DFT results

| formula | space group | functional | result | expt. |
|---|---|---|---|---|
| KAg2VS4 | Pma2 | DFT-HSE06 | calculated least direct gap 1.66 eV | - |
| B-Nb2O5 | C2/c | DFT-HSE06 | calculated least direct gap 4.27 eV; density 5.24 g/cm³; energy above competing phases 20 meV/atom | density 5.29 g/cm³ (B, X-ray); Nb2O5 (orthorhombic, Pbam): band gap 3.5 eV |
| F3 Hg1 Tl1 | R3c, rhombohedral | DFT-HSE06 | calculated least direct gap 4.00 eV | - |
| Cu2 K1 O4 Y1 | P4/mmm, tetragonal | DFT-r2SCAN | calculated least direct gap 0.99 eV | - |
| orthorhombic lanthanum tantalate | - | DFT-HSE06 | calculated least direct gap 5.19 eV; density 7.76 g/cm³; energy above competing phases 7 meV/atom | - |
| Br6 Hg2 Na1 Ta1 | Fm3̄m, cubic | DFT-HSE06 | calculated least direct gap 1.71 eV | - |
| C₄H₂S₄ | P1, triclinic | HSE06+D3 | calculated least direct gap 1.62 eV; density 1.93 g/cm³ | - |
| Bi1 Hg1 Te3 Tl1 | Cmcm, orthorhombic | DFT-HSE06 | calculated least direct gap 1.12 eV | - |